With binary-encounter-Bethe (BEB) theory on Hartree-Fock orbitals with an ωB97M-V threshold, we obtain for gaseous BCl2(O2CH) (name: dichloro(formato)borane) (remark: this method missed its lab check) a total electron-impact ionization cross section at the peak of 11.4 Å². Calculations on gaseous Ni(allyl)2 (name: bis(allyl)nickel) with binary-encounter-Bethe (BEB) theory on G0W0 levels//ωB97X-D3(BJ) (remark: not checked against measurements) yield a total electron-impact ionization cross section at the peak of 21.3 Å² and an electron energy E_max at peak ionization cross section of 77 eV. Calculations on gaseous FeI2 (name: iron diiodide) with binary-encounter-Bethe (BEB) theory on G0W0 levels//ωB97X-D3(BJ) (remark: not checked against measurements) yield a total electron-impact ionization cross section at the peak of 14.3 Å² and an electron energy E_max at peak ionization cross section of 58 eV. With binary-encounter-Bethe (BEB) theory on G0W0 levels//ωB97X-D3(BJ), we obtain for gaseous Al(OH)2 (name: dihydroxoaluminium) (remark: this method missed its lab check) a total electron-impact ionization cross section at the peak of 7.04 Å². Calculations on gaseous MgMe(OH) (name: hydroxo(methyl)magnesium) with binary-encounter-Bethe (BEB) theory on G0W0 levels//ωB97X-D3(BJ) (remark: this method missed its lab check) yield a total electron-impact ionization cross section at the peak of 8.43 Å². With binary-encounter-Bethe (BEB) theory on Hartree-Fock orbitals with an ωB97M-V threshold, we obtain for gaseous BiMe (name: methylbismuth) (remark: this method missed its lab check) a total electron-impact ionization cross section at the peak of 8.90 Å². Calculations on gaseous Ga(tBu)3 (name: tris(tert-butyl)gallium) with binary-encounter-Bethe (BEB) theory on G0W0 levels//ωB97X-D3(BJ) (remark: this method missed its lab check) yield a total electron-impact ionization cross section at the peak of 39.7 Å². Calculations on gaseous InMe(OH2) (name: aqua(methyl)indium) with binary-encounter-Bethe (BEB) theory on Hartree-Fock orbitals with an ωB97M-V threshold (remark: this method missed its lab check) yield a total electron-impact ionization cross section at the peak of 10.3 Å². Calculations on gaseous ZnH(NEtMe) (name: (ethylmethylamido)hydridozinc) with binary-encounter-Bethe (BEB) theory on G0W0 levels//ωB97X-D3(BJ) (remark: this method missed its lab check) yield a total electron-impact ionization cross section at the peak of 14.7 Å². With binary-encounter-Bethe (BEB) theory on Hartree-Fock orbitals with an ωB97M-V threshold, we obtain for gaseous Ge(OH)(dmap) (name: (1-dimethylamino-2-propoxo)(hydroxo)germanium) (remark: this method missed its lab check) a total electron-impact ionization cross section at the peak of 21.0 Å². Calculations on gaseous InH2I (name: dihydridoiodoindium) with binary-encounter-Bethe (BEB) theory on G0W0 levels//ωB97X-D3(BJ) (remark: this method missed its lab check) yield a total electron-impact ionization cross section at the peak of 10.9 Å². Calculations on gaseous Sn(NMe2)3 (name: tris(dimethylamido)tin) with binary-encounter-Bethe (BEB) theory on Hartree-Fock orbitals with an ωB97M-V threshold (remark: this method missed its lab check) yield a total electron-impact ionization cross section at the peak of 27.1 Å².